Computed values

With PBEsol, we obtain for VTi3Si3Ge (Pm) a volume of 14.2 Å³/atom.
Calculations on SnSiGe2 (P3m1) (+1% biaxial strain in the (0001) plane) with PBE yield an a-axis lattice constant of 4.200 Å, a c lattice constant of 6.874 Å, a ρ of 4.618 g/cm3, an average nearest-neighbor distance of 2.543 Å, a minimum first-shell distance around Si of 2.535 Å and a longest center-to-vertex distance in the Si coordination polyhedron of 2.636 Å.
With PBE+D3(BJ), we obtain for ordered SnS1.25Se0.75 (Pm, monoclinic) a ρ of 5.091 g/cm3, an average nearest-neighbor distance of 2.621 Å, an a-axis lattice constant of 6.456 Å, a b lattice parameter of 3.734 Å, a c lattice constant of 11.80 Å and a lattice parameter β (conventional cell) of 90.25 deg.
With SevenNet-l3i5 (machine-learned potential), we obtain for Ni2Cu2N (P4/mmm, tetragonal) (+0.8% axial strain in the [110] direction) a volume of 10.9 Å³/atom.
Calculations on Sn6S (P-31c, trigonal) with GFN1-xTB (tight binding) yield a volume of 20.0 Å³/atom.
Calculations on ordered Ge0.5Si0.5O2 (P-42_1m, tetragonal) (+2% biaxial strain parallel to (001)) with HSE06@PBE yield a calculated min. direct gap of 4.731 eV.
With PBE, we obtain for a two-dimensional structure of ordered Hf0.5Zr0.5Sn2S6 an a-axis lattice constant of 7.361 Å, a b lattice parameter of 9.815 Å, an average nearest-neighbor distance of 2.574 Å, a vertical distance between the top and bottom atoms of 2.971 Å, a minimum first-shell distance around Hf of 2.559 Å and a longest center-to-vertex distance in the Hf coordination polyhedron of 2.603 Å.
With HSE06@PBE, we obtain for ordered Cd0.25Hg0.375Zn0.375S (P3m1, trigonal) a calculated band gap of 1.16 eV.
With PBEsol, we obtain for TiPtSe2Te2 (P-3m1, trigonal) a density of states N(E) averaged over approximately EF ± 0.2 eV of 0.653 states/eV per atom and a largest on-site spin moment of 0.000 μ_B.
Calculations on HfIr2NiSi4 (Pm, monoclinic) with LAK (remark: doubtful: it includes the strain energy of another functional's geometry) yield an E_form of -0.46 eV atom⁻¹.
With PBE0@PBE, we obtain for Sr2ZrSnO6 (P4/mmm, tetragonal) (under 9 GPa) a calculated min. direct gap of 5.731 eV.
Calculations on BAl2Sb3 (I-4m2, tetragonal) with PBE0 yield a calculated band gap of 1.49 eV.
As measured, SrRuO3 (orthorhombic) has a saturation moment per atom of 0.28 μB (low temperature). With LAK, we obtain for cubic monostrontium ruthenate (Pm-3m, cubic) a net magnetic moment μ of 0.43 Bohr magnetons per atom.
Calculations on Fe3Rh3AsP2 (Pm, monoclinic) (cell parameters taken from Fe3Co3AsP2) with PBE yield a net magnetic moment μ of 0.65 Bohr magnetons per atom.
With optB86b-vdW, we obtain for ZrTi2N3 (P-3m1) (P3m1 order with 17% unlike pairs) a density of states N(E) averaged over approximately EF ± 0.4 eV of 0.379 states/eV per atom.
With PBEsol, we obtain for YAlO3 (yttrium monoaluminate) (Imma, orthorhombic) (-1% biaxial strain parallel to (001)) a longest center-to-vertex distance in the Al coordination polyhedron of 1.896 Å and a (001) out-of-plane strain of 0.564 %.